Calculated properties

When Sc<sub>6</sub>GeSi<sub>2</sub>Se<sub>3</sub> [C2/m, No. 12] is calculated with r2SCAN meta-GGA, the elastic tensor component C<sub>11</sub> is 174 GPa, the elastic tensor component C<sub>12</sub> is 35.0 GPa, the elastic tensor component C<sub>13</sub> is 34.0 GPa, the elastic tensor component C<sub>22</sub> is 137 GPa, the elastic tensor component C<sub>23</sub> is 65.2 GPa and the elastic tensor component C<sub>33</sub> is 141 GPa.

We ran r2SCAN+U on PuInK<sub>2</sub>Cl<sub>6</sub> [P2<sub>1</sub>/c, No. 14] and found that its net magnetic moment μ is 0.50 μB/atom.